Simulation summary

## YHf4Mn5 [P4/mmm]
MVS results
N(E) within ~0.2 eV of EF: 1.173 states/eV per atom
spin polarization near EF: -43.68 %
maximum local spin moment: 3.697 μ_B

## Ir4ZnGa3 [R-3m]
optB86b-vdW results
N(E) within ~0.2 eV of EF: 0.168 states/eV per atom

## Fe2CoB2 [Immm], at 15 GPa
N12 results
N(E) within ~0.2 eV of EF: 0.806 states/eV per atom
spin polarization near EF: -30.47 %
maximum local spin moment: 1.444 μ_B

## Ti3Sb [Cmcm]
r²SCAN results
N(E) within ~0.2 eV of EF: 1.063 states/eV per atom

## Sc6PtSe2 [P-62m]
r²SCAN results
N(E) within ~0.2 eV of EF: 1.062 states/eV per atom

## SrAg2GeO4 [I222]
TPSS results
N(E) within ~0.2 eV of EF: 0.039 states/eV per atom

## LiB [P63/mmc]
PBEsol results
N(E) within ~0.2 eV of EF: 0.159 states/eV per atom

## Bi-IV [Cmce], -2.25% biaxial strain in the (010) plane
mBEEF results
N(E) within ~0.2 eV of EF: 0.503 states/eV per atom

## AuCu [Pm-3m]
LDA (VWN) results
N(E) within ~0.2 eV of EF: 0.306 states/eV per atom
⟨vF⟩: 10.77 10⁵ m/s

## LiAg6Al [P4/mmm]
PBEsol results
remark: doubtful
N(E) within ~0.2 eV of EF: 0.239 states/eV per atom

## PdPtNi4B2 [Amm2], +0.8% biaxial strain in the (001) plane
PBEsol results
N(E) within ~0.2 eV of EF: 0.679 states/eV per atom
energy relative to the unstrained structure: 1.229 meV/atom
average in-plane normal stress (+ tensile, − compressive): 2.361 GPa

## Pt2CuAl [P2/m], +2% uniaxial strain along [001]
AM05 results
N(E) within ~0.2 eV of EF: 0.480 states/eV per atom
⟨vF⟩: 5.168 10⁵ m/s

## Ta2Pd4Cu3 [C2/m]
PBEsol results
N(E) within ~0.2 eV of EF: 0.279 states/eV per atom

## Mn3IrCu2Al3 [P-62m], at 12 GPa
LDA results
N(E) within ~0.2 eV of EF: 0.557 states/eV per atom
spin polarization near EF: -38.96 %
maximum local spin moment: 2.840 μ_B

## beta-zirconium monosilicide [Cmcm]
HSE06 results
N(E) within ~0.2 eV of EF: 0.219 states/eV per atom
⟨vF⟩: 5.708 10⁵ m/s

## SrNi2Si2 [I4/mmm]
PBEsol results
N(E) within ~0.2 eV of EF: 0.614 states/eV per atom
G_VRH: 52.88 GPa
Hill Young's modulus EH: 131.9 GPa
C11: 191.9 GPa
C12: 40.42 GPa
C13: 58.60 GPa

## ScAuHg [P4/mmm]
r²SCAN results
N(E) within ~0.2 eV of EF: 0.457 states/eV per atom
G_VRH: 28.97 GPa
Hill Young's modulus EH: 79.37 GPa
C11: 117.8 GPa
C12: 95.12 GPa
C13: 86.24 GPa

## Hf5MoCo4 [P4/mmm], +1.5% shear strain between [100] and [001]
r²SCAN results
N(E) within ~0.2 eV of EF: 0.572 states/eV per atom
spin polarization near EF: 31.41 %
maximum local spin moment: 1.411 μ_B
energy relative to the unstrained structure: 0.865 meV/atom
shearing stress: 1.116 GPa

## niobium trialuminide [Pmm2]
r²SCAN results
N(E) within ~0.2 eV of EF: 0.353 states/eV per atom
⟨vF⟩: 4.076 10⁵ m/s
energy per atom referenced to the Pm-3m structure: 51.49 meV/atom

## UFe4C4 [I4/m]
LDA results
N(E) within ~0.2 eV of EF: 1.157 states/eV per atom
spin polarization near EF: 15.86 %
maximum local spin moment: 0.665 μ_B

## RuWO5 [Amm2], +1.5% biaxial strain in the (100) plane
PBEsol results
N(E) within ~0.2 eV of EF: 0.237 states/eV per atom
energy relative to the unstrained structure: 8.425 meV/atom
average in-plane normal stress (+ tensile, − compressive): 7.222 GPa

## Fe2MnPd [Fm-3m], at 5 GPa
MS-PBEl results
N(E) within ~0.2 eV of EF: 0.845 states/eV per atom
⟨vF⟩: 3.044 10⁵ m/s
spin polarization near EF: -63.85 %
maximum local spin moment: 3.123 μ_B

## HgSnS [Cmcm]
LDA results
N(E) within ~0.2 eV of EF: 0.095 states/eV per atom

## Ca2MgAuN [P4/mmm]
HSE06 results
N(E) within ~0.2 eV of EF: 0.403 states/eV per atom
G_VRH: 32.34 GPa
Hill Young's modulus EH: 83.01 GPa
C11: 117.0 GPa
C12: 25.03 GPa
C13: 41.24 GPa